Calculations on Al2ZnZr3 (space group P4/mmm) with PBEsol yield an average DOS within approximately ±0.2 eV of the Fermi level of 0.861 states/eV per atom, a polarization-averaged intraband plasma energy of 4.666 eV, a basal-plane Drude plasma energy ħω_p of 5.195 eV, a free-carrier plasma energy in the c direction of 3.366 eV, a directionally averaged resistivity–mean free path product of 10.03 10⁻¹⁶ Ω m² and a (ρλ)_ab of 7.986 10⁻¹⁶ Ω m². With optB86b-vdW, we obtain for Al4CuPdLa2 (space group Amm2) an average DOS within approximately ±0.2 eV of the Fermi level of 0.449 states/eV per atom. Calculations on TaTi2Si6 (space group C222) with LDA yield an average DOS within approximately ±0.2 eV of the Fermi level of 0.304 states/eV per atom. With optPBE-vdW, we obtain for TaWN (space group P4/nmm) an average DOS within approximately ±0.2 eV of the Fermi level of 0.263 states/eV per atom. Calculations on CSi7 (space group Cm) with r2SCAN yield an average DOS within approximately ±0.2 eV of the Fermi level of 0.032 states/eV per atom. With HSE06, we obtain for NbSe (space group P6_3/mmc) an average DOS within approximately ±0.2 eV of the Fermi level of 0.603 states/eV per atom and a Fermi-surface average of vF of 5.875 10⁵ m/s. With WC, we obtain for cubic Al3Zr an average DOS within approximately ±0.2 eV of the Fermi level of 0.462 states/eV per atom and a Fermi-surface average of vF of 7.093 10⁵ m/s. Calculations on NaRhBr6 (space group R-3) with HSE06 yield an average DOS within approximately ±0.2 eV of the Fermi level of 0.683 states/eV per atom, a c11 of 24.12 GPa, a c12 of 12.17 GPa, a c13 of 10.93 GPa, a c33 of 46.11 GPa and a c44 of -0.12 GPa. Calculations on AlHf2 (space group I4/mmm) with PBEsol yield an average DOS within approximately ±0.2 eV of the Fermi level of 0.458 states/eV per atom, a Fermi-surface average of vF of 5.207 10⁵ m/s, a polarization-averaged intraband plasma energy of 4.233 eV, a basal-plane Drude plasma energy ħω_p of 4.802 eV, a free-carrier plasma energy in the c direction of 2.762 eV and a directionally averaged resistivity–mean free path product of 15.99 10⁻¹⁶ Ω m². With WC, we obtain for AuAg (space group P-6m2) an average DOS within approximately ±0.2 eV of the Fermi level of 0.245 states/eV per atom and a Fermi-surface average of vF of 11.94 10⁵ m/s. With N12, we obtain for Nb2RuAl3 (space group R-3m) an average DOS within approximately ±0.2 eV of the Fermi level of 0.844 states/eV per atom. With HSE06, we obtain for orthorhombic SnAg3 ((001)-plane biaxial strain: +2%, cell clamped out of plane) an average DOS within approximately ±0.2 eV of the Fermi level of 0.214 states/eV per atom, an energy relative to the unstrained structure of 8.256 meV per atom and an average of the two in-plane principal stresses (tension taken as positive) of 3.182 GPa. Calculations on Ga3AlN2Sb2 (space group R3m) with r2SCAN+rVV10 yield an average DOS within approximately ±0.2 eV of the Fermi level of 0.281 states/eV per atom. With r2SCAN+SOC, we obtain for WV2Ta3 (space group Cmmm) an average DOS within approximately ±0.2 eV of the Fermi level of 1.260 states/eV per atom. Calculations on beta-WB (space group Cmcm) with HISS yield an average DOS within approximately ±0.2 eV of the Fermi level of 0.301 states/eV per atom and a Fermi-surface average of vF of 8.065 10⁵ m/s. With BLYP, we obtain for Cu3Ni (space group Pmmm) an average DOS within approximately ±0.2 eV of the Fermi level of 0.487 states/eV per atom and a Fermi-surface average of vF of 5.033 10⁵ m/s. Calculations on Al3PtTa2 (space group R-3m) with r2SCAN+SOC yield an average DOS within approximately ±0.2 eV of the Fermi level of 0.427 states/eV per atom. Calculations on 2Ha-TaSe2 ([1-100]–[0001] shear strain: +2.25%) with rev-vdW-DF2 yield an average DOS within approximately ±0.2 eV of the Fermi level of 0.832 states/eV per atom, an energy relative to the unstrained structure of 0.265 meV per atom and a shear stress of 0.169 GPa. With HSE06, we obtain for La3N2S (space group P-3m1) an average DOS within approximately ±0.2 eV of the Fermi level of 0.202 states/eV per atom. With PBEsol, we obtain for CuRu4Nb3 (space group I4/mmm) an average DOS within approximately ±0.2 eV of the Fermi level of 0.349 states/eV per atom. Calculations on Ag3Pd (space group Pm-3m) with HSE06 (remark: doubtful) yield an average DOS within approximately ±0.2 eV of the Fermi level of 0.212 states/eV per atom and a Fermi-surface average of vF of 10.90 10⁵ m/s. Calculations on Ti3SSe5 (space group P3m1) with rev-vdW-DF2 yield an average DOS within approximately ±0.2 eV of the Fermi level of 0.314 states/eV per atom. With LDA, we obtain for Al5N4Sb (space group R3m) an average DOS within approximately ±0.2 eV of the Fermi level of 0.095 states/eV per atom. Calculations on MgGeSe3 (space group R-3) with LDA yield an average DOS within approximately ±0.2 eV of the Fermi level of 0.101 states/eV per atom.